## amorphous HfSiO4, reaction Hf-O + H2O → Hf-OH + H-O of one molecule with one Hf-O bond, at one 2.1 Å bond picked for a low transition state, with the attacked Hf bonded to 5 O, and the leaving O to 3 Hf at angles of 97° and 108° to the bond
rev-vdW-DF2 on r²SCAN+rVV10 geometries results
remark: the same calculation in r2SCAN+rVV10 missed its lab check on reaction energies; a learned potential made the glass; the search is unsure in glasses with a metal; the attacked bond doesn't fully break
reaction energy (from the free gas and the empty glass, negative if favourable): -0.72 eV

## an O vacancy with added 2 H near the interface of amorphous Al2O3 on amorphous InGaZn4O7, 0.2 Å into the amorphous InGaZn4O7 from interface 2
hybrid DFT (HSE06) results
remark: one site in one model; the passivant doesn't stay bonded at the defect; includes a wider rearrangement of the stack; this method missed its lab check
transition level above valence band of amorphous InGaZn4O7 (+4/+2): 2.27 eV

## amorphous SiO2 surface with 4.1 OH groups per nm², band of the twist of CH2 bonded to C and N (mixed with the rock of CH3 bonded to C; 3 modes per cell) at the reacting site before the step O-H* + O-Hf(NEtMe)3* → (O)2Hf(NEtMe)2* + HNEtMe (earlier: Hf(NEtMe)4 binds at O-H and loses NEtMe as HNEtMe), slab model with a cell area of 1.5 nm²
DFT-PBEsol results
remark: not checked against measurements; one small patch, and a learned potential made the glass
infrared intensity (per cell, field normal to the surface): 1.4 km/mol

## magnesium oxide (MgO) (Fm-3m, no. 225), P_O
r²SCAN with HSE06 band edges results
remark: this method missed its lab check on levels
zero phonon line (hole capture at charge -1): 3.34 eV
relaxation energy (hole capture at charge -1): 0.98 eV
mean phonon energy (hole capture at charge -1): 70 meV
lower bound on the Huang Rhys factor (hole capture at charge -1): 13.9
classical barrier to nonradiative capture (hole capture at charge -1): 1.42 eV
emission width at 300 K (hole capture at charge -1): 0.66 eV